crystal; symmetry; case; functional; remark; result
amorphous phase of In-Ga-Zn-O with 1:1:2 cation stoichiometry; -; "O atom (neighbours Zn at 1.87 Å (which has 3 O), Zn at 1.94 Å (4 O), Zn at 1.94 Å (5 O); 3.26 Å from the defect) at an O vacancy holding one H (charge -1; as H on metal; the missing O was bonded to 2 In and 2 Zn; nearest metals Zn at 1.7 Å, Zn at 2.0 Å, In at 2.1 Å, In at 2.1 Å and In at 3.1 Å)"; HSE06 ΔSCF on r2SCAN geometries; "not checked against measurements; a learned potential made the glass; it may ionize in a larger cell; metals trap two of the electrons, and in HSE06 such forms are almost never as stable as charge +1; without the cell's charged background, about 0.2 eV higher per unit of positive charge"; core-electron binding energy shift ΔCEBE of O 1s from the O mean in the defect-free film -1.15 eV
HCOOH* → COOH* + H* on Ru(10-15) precovered with 2.2 tmm nm⁻²; -; 1.35 nm² cell, tmm: trimethylenemethane; RPBE//rev-vdW-DF2; "the layer has a lower arrangement that the search missed; the barrier may be too high, as the path starts above the reactants' lowest state; counts from the reactant's rearranged layer; the top may be too high, as its layer is in a higher form than the reactant's; the search may have missed a lower arrangement of the layer; any barrier to entering the layer is left out"; ETS relative to the gas-phase reactant 0.10 eV
HfO2; Pca21; Al on Hf's site next to F on O's site, charge +1, spin 1/2, on the O site with 3 Hf at a mean 2.10 Å, about C1 symmetry, nucleus: O with 1 Al at 1.89 Å and 2 Hf at 2.30 to 2.55 Å, with the most spin; HSE06; "a lower, rearranged state exists; the electron may be partly the host's own"; "isotropic ¹⁷O hyperfine constant A_iso -52.4 MHz; A_dip(¹⁷O) (A∥ = A_iso + 2A_dip) -106 MHz; CQ(¹⁷O) -10.7 MHz; ηQ 0.42; atomic spin population (Voronoi partitioning) 0.678 electrons; s-orbital spin population in the atom's PAW sphere 0.011 electrons"
zirconium silicate; No. 141; Ta interstitial defect (Ta_i), in the lowest form on its migration path; r2SCAN; "the supercell may bias an open shell's anisotropy; not checked against measurements"; "lowest principal value of the defect elastic dipole, q = +2, Fermi energy at the valence-band maximum (expansion positive) 15.2 eV; middle of the three eigenvalues of the elastic dipole P, charge state q = +2, Fermi level pinned at the VBM, P > 0 for expansion 15.8 eV; maximum principal elastic dipole, charge +2, EF − E_VBM = 0 (positive for expansion) 32.9 eV"
reaction Ti(CH3)(Cp)* → Ti(Cp)* + CH3* on Si/Ti-terminated C54-TiSi2(131) (axes a < b < c); -; -; optB88-vdW//rev-vdW-DF2; the same calculation in rev-vdW-DF2 missed its lab check; activation energy (Ea) relative to the adsorbed reactant state 1.04 eV
InN (P63mc) with S on 6.25% of the N sites (2.0×10²¹ cm⁻³); -; periodic array of neutral dopants, at the undoped r2SCAN lattice, no spin-orbit coupling; r2SCAN; not checked against measurements; "rigid-band EF − E_CBM of the pure host at equal electron concentration 2.065 eV; rigid-band DOS at EF of the host at the same n-type carrier concentration 3e+21 per eV per cm³"
rock salt GaN with Ca on 8.33% of the cation sites and Sn on 8.33% of the cation sites; -; stress-free, one quasi-random Ga40Ca4Sn4N48 cell; r2SCAN+rVV10; -; "effective coordination number (ECN) of Ga 5.6; average length of bonds to Ga 2.110 Å; effective coordination number (ECN) of Sn 5.9; average length of bonds to Sn 2.170 Å; effective coordination number (ECN) of Ca 5.9; average length of bonds to Ca 2.329 Å"
bulk CuCl; F-43m; etch reaction CuCl(s) + Hacac(g) → Cu(acac)(g) + HCl(g); ωB97M-V//r2SCAN+rVV10; only r2SCAN+rVV10 has a lab check's verdict; overall reaction energy per removed atom 2.59 eV
gas-phase dissociative electron attachment e⁻ + SbMe2(OiPr) → SbMe(OiPr)⁻ + CH3; -; -; CCSD(T)//ωB97X-D3(BJ); not checked against measurements; thermochemical threshold at 0 K 1.44 eV
ordered Hf0.5Zr0.5O2; No. 7; La–N defect pair (La_Zr–N_O), an ordered alloy, in its lowest form at each charge; DD-r2SCAN; "the supercell may bias an open shell's anisotropy; not checked against measurements"; "change in formation energy per unit tensile biaxial strain in the (001) plane for charge state +1 with the Fermi level at the valence band maximum -301 meV/%; strain derivative of the defect formation energy under uniaxial tension along [100], charge state +1, Fermi level at the VBM -137 meV/%"
initially bare 4H-SiC(11-20), after adsorbing 11.2 HF per nm²; -; 1.07 nm² cell; r2SCAN+rVV10; a rebuilt layer, which a real surface needn't reach; "mean Bader charge of added F bonded to 1 Si -0.87 e; mean bonded F-Si interatomic distance, added F attached to 1 Si 1.595 Å"
(0001)-oriented β-Si3N4 with 6.0 OH and 6.0 NH surface species per nm²; -; "band of the rock of CH3 bonded to Si (mixed with the torsion of OH bonded to Si; the 3rd highest in wavenumber of 3 such; 3 modes per cell) at the reacting site after the step O-H* + SiMe3(NMe2) → O-SiMe3* + HNMe2, 1.5 nm² cell"; r2SCAN+rVV10; "such values missed their lab check in r2SCAN+rVV10; the product may have lower forms; less sure, as it couples to atoms that were held"; "harmonic wavenumber of the lowest mode in the band 665 1/cm; harmonic frequency ω of the band's highest-frequency mode 689 1/cm"
wurtzite aluminum nitride; No. 186; S-on-N substitution (S_N), net spin 0 μB at charge +1 and 1 μB at charge 0; HISS; "from an extrapolated curve; such barriers missed their lab check, and real ones can be far lower"; "electron capture barrier Eb (classical, CCD, initial charge state q = +1) 0.08 eV; Marcus barrier for electron capture in charge state +1 0.08 eV"
amorphous In-Ga oxide (In:Ga = 1:5); -; "O atom (bonded to 1 In and 3 Ga; 3.78 Å from the defect) at interstitial H (charge +1; as a hydroxyl; nearest metals Ga at 2.3 Å, In at 2.4 Å, Ga at 2.5 Å, In at 2.7 Å and Ga at 2.8 Å)"; r2SCAN; "not checked against measurements; a learned potential made the glass; without the cell's charged background, about 0.2 eV higher per unit of positive charge; with the core hole its sign may differ"; "ΔEB(O 1s, initial state) with respect to the pristine-film O average 1.13 eV; initial-state O 1s core-level shift (CLS) from the same atom's binding energy in the pristine structure 0.03 eV"
cassiterite (tin dioxide); -; In–N defect pair (In_Sn–N_O), charge +3, spin 1/2, about C1 symmetry, nucleus: O with 1 N at 1.34 Å and 2 Sn at 2.16 to 2.35 Å, 1.34 Å from the atom with the most spin; r2SCAN on HSE06 geometries; -; "CQ(¹⁷O) -11.2 MHz; atomic spin population (Voronoi partitioning) 0.204 electrons"
protonolysis reaction ScCl3(g) + CH3SH(g) → Sc(CH3S)Cl2(g) + HCl(g); -; -; ωB97X-D3(BJ); -; "ΔS of reaction at 1 bar and 298 K -3.6 J/(mol K); ΔZPVE from reactants to products -4.5 kJ/mol"